DFT results

[DFT (r2SCAN)] amorphous In-Zn-O with In:Zn = 1:5, Zn atom (neighbours O at 1.90, 1.96 and 1.96 Å; nearest metal Zn at 2.69 Å; 2.03 Å from the defect) at an O vacancy (charge +1; the missing O was bonded to 4 Zn; nearest metals Zn at 1.8 Å, Zn at 1.9 Å, Zn at 2.0 Å, Zn at 2.5 Å and Zn at 3.2 Å) (remark: a learned potential made the glass; this form is never the stable one in HSE06): integrated s spin density within the atom's PAW sphere = 0.021 electrons, p component of the local spin magnetization in the PAW sphere = 0.028 electrons, local d spin magnetization in the PAW sphere = 0.010 electrons
[DFT (r2SCAN)] amorphous InGaZnO4 with a low mass density of 5.24 g cm⁻³, Ga atom (bonded to 4 O; 3.16 Å from the defect) at interstitial H (charge -1; as a hydroxyl; nearest metals Ga at 2.4 Å, Zn at 2.8 Å, In at 2.9 Å, Ga at 3.0 Å and Ga at 3.2 Å) (remark: such values missed their lab check; a learned potential made the glass; it may ionize in a larger cell; metals trap two of the electrons, and in HSE06 such forms are almost never as stable as charge +1; includes a lasting rearrangement of the glass): nuclear quadrupole coupling constant C_Q of ⁷¹Ga = 15.2 MHz, electric-field-gradient (EFG) asymmetry η = 0.49